DFT-HSE06 gives a Co-on-In substitution in bixbyite indium oxide (Ia-3, no. 206) (charge +1, spin 1/2, on the In site with 6 O at a mean 2.18 Å, about S6 symmetry, nucleus: In with 6 O at 2.17 to 2.21 Å, 5.07 Å from the atom with the most spin, mean of 6 alike) a quadrupole coupling eQVzz/h of ¹¹⁵In of 157 MHz, a field-gradient asymmetry η of 0.18 and a net spin on the atom (in its Voronoi cell) of 0.000 electrons.